DFT results

K2Cu2CrTe4 [C2/m, no. 12] by GGA-PBEsol => net magnetic moment μ 0.32 Bohr magnetons per atom